{"compound": "rocksalt scandium mononitride", "space_group": "Fm-3m, No. 225", "system": "N-site S (SN), 1 out of 16", "method": "MACE-MPA-0 (machine-learned potential)", "substitution energy [eV]": 0.8}
{"compound": "Mg2Si", "space_group": "Fm-3m", "system": "Ag substituting for Mg, 1 in 32", "method": "PBE+D3(BJ)", "remark": "doubtful: it includes the strain energy of another functional's geometry", "substitution energy [eV]": 0.7}
{"compound": "PtSeTe", "space_group": "Cm, No. 8", "system": "Te-site Bi (BiTe) (site 1 of 3), 1 out of 9", "method": "DFT-PBEsol", "substitution energy [eV]": 0.1}
{"compound": "Li6ZnO4", "space_group": "P42/nmc, No. 137", "system": "Zn-site Cu (CuZn), 1 out of 4", "method": "DFT-PBE", "substitution energy [eV]": 2.3}
{"compound": "YBi2O4Br", "space_group": "P4/mmm", "system": "Se substituting for Br, 1 in 4", "method": "MACE-MPA-0 (machine-learned potential)", "substitution energy [eV]": 1.8}
{"compound": "ordered Zn0.5Cd0.5O", "space_group": "P-4m2, No. 115", "system": "Cd-site Mg (MgCd), 1 out of 8", "method": "PET-OMat-S (machine-learned potential)", "substitution energy [eV]": -3.2}
{"compound": "ordered W0.5Mo0.5Se2", "system": "Se-site P (PSe) (next to 2 Mo and 1 W) in a sheet, 1 out of 24", "method": "DFT-r2SCAN", "remark": "doubtful: it includes the strain energy of another functional's geometry", "substitution energy [eV]": 1.6}
{"compound": "HfZrSe3Te", "space_group": "P3m1", "system": "Bi substituting for Te, 1 in 4", "method": "r²SCAN+D3(BJ)", "substitution energy [eV]": 1.7}
{"compound": "Heusler Co2MnSi", "space_group": "Fm-3m, No. 225", "system": "Si-site In (InSi), 1 out of 8", "method": "DFT-PBEsol", "substitution energy [eV]": 2.2}
{"compound": "ordered Cd0.5Zn0.5SnO3", "space_group": "R3, No. 146", "system": "Sn-site Sb (SbSn) (site 1 of 2), 1 out of 8", "method": "DFT-PBEsol", "substitution energy [eV]": 1.2}
{"compound": "ordered In0.5Ga0.5P", "space_group": "R3m, No. 160", "system": "In-site Pb (PbIn) (site 1 of 2), 1 out of 8", "method": "PBE+D3", "remark": "doubtful: it includes the strain energy of another functional's geometry", "substitution energy [eV]": 1.5}
{"compound": "InGa2N3", "space_group": "P3m1, No. 156", "system": "In-site Mg (MgIn) (site 1 of 2), 1 out of 6", "method": "DFT (LDA)", "substitution energy [eV]": -0.7}
{"compound": "Li6CdTl5", "space_group": "P3m1, No. 156", "system": "Tl-site Sn (SnTl) (site 5 of 5), 1 out of 15", "method": "PET-OMAD-S (machine-learned potential)", "substitution energy [eV]": -0.3}
{"compound": "titanium(IV) sulfide", "space_group": "I41/amd, No. 141", "system": "Ti-site Ga (GaTi), 1 out of 8", "method": "DFT-PBEsol", "substitution energy [eV]": 3.6}
{"compound": "Co2PtPdSi4", "space_group": "Pm, No. 6", "system": "Co-site Au (AuCo) (next to 2 Co, 2 Pt and 6 Si), 1 out of 8", "method": "DFT-r2SCAN", "substitution energy [eV]": 1.7}
{"compound": "TlAg2I3", "space_group": "Cmcm", "system": "Se substituting for I (2-fold site), 1 in 12", "method": "PW91", "remark": "doubtful: it includes the strain energy of another functional's geometry", "substitution energy [eV]": 1.6}